LDA run on TiGa2 intermetallic, thin (001)-oriented layer, approximately 12 Å thick, with In on the outermost Ga sites finished: DOS within ~0.2 eV of EF = 0.457 states/eV per atom
vdW-DF-C09 run on Pt3TeS5 (space group Cm, #8) (remark: doubtful: it includes the strain energy of another functional's geometry) finished: ΔHf = -0.5 eV/atom
PBEsol run on TaNb6MoC4 (tantalum niobium molybdenum carbide) (space group P3m1, #156), neutral antisite niobium on the molybdenum sublattice (NbMo), 48-atom simulation cell, with respect to the elemental phases finished: defect formation energy = -0.5 eV
LDA run on WCr intermetallic (space group P4/nmm, #129), (001) slab, film 18.0 angstroms in thickness finished: DOS within ~0.2 eV of EF = 0.927 states/eV per atom
MACE-MPA-0 (machine-learned potential) run on Ga3AlP3Sb (space group R3m, #160) (remark: without LO-TO splitting) finished: highest optical phonon frequency at Γ = 412 1/cm
MS1 run on rubidium bisulfide (RbHS) (space group Cmcm, #63), (100) slab, film 9.8 angstroms in thickness finished: ionisation energy = 4.6 eV
HSE06 run on MoRh2 intermetallic (space group Cmcm, #63) finished: DOS within ~0.4 eV of EF = 0.568 states/eV per atom
LDA run on KIBr2 (space group R-3m, #166), neutral bromine vacancy (VBr), periodic cell with 28 atoms finished: net spin magnetic moment per cell = 1 Bohr magnetons, largest on-site spin moment = 0.568 Bohr magnetons